According to PBEsol, the Fe-Pt-Co compound Fe2Pt3Co (C2/m, no. 12) (remark: without LO-TO splitting) has a highest optical phonon frequency at Γ of 245 cm⁻¹. At the r2SCAN level, the Y-Zn-In compound Y2ZnIn (Fm-3m, no. 225) (+0.5% (110) biaxial strain) (remark: without LO-TO splitting) shows a highest optical phonon frequency at Γ of 154 cm⁻¹. At the optB88-vdW level, BaHfAs2 (P63/mmc) (remark: without LO-TO splitting) shows a highest optical phonon frequency at Γ of 196 cm⁻¹. At the r2SCAN level, beryllium gallium aluminum selenide (BeGaAlSe4) (I-4, no. 82) (+0.8% (001) biaxial strain) (remark: without LO-TO splitting) shows a highest optical phonon frequency at Γ of 478 cm⁻¹. According to SevenNet-0 (machine-learned potential), the Ba-In compound BaIn2 (Fd-3m, no. 227) (remark: without LO-TO splitting) has a highest optical phonon frequency at Γ of 79 cm⁻¹. According to PBEsol, Al3B2P3As2 (R3m) (+1.5% biaxial strain in the (0001) plane, other dimensions held) (remark: without LO-TO splitting) has a highest optical phonon frequency at Γ of 726 cm⁻¹. At the PET-OMAD-S (machine-learned potential) level, Sc3N2S (Immm, no. 71) (remark: without LO-TO splitting) shows a highest optical phonon frequency at Γ of 497 cm⁻¹. At the PET-OMat-S (machine-learned potential) level, V4Nb2ZrHfGe4 (I4mm, no. 107) (remark: without LO-TO splitting) shows a highest optical phonon frequency at Γ of 303 cm⁻¹.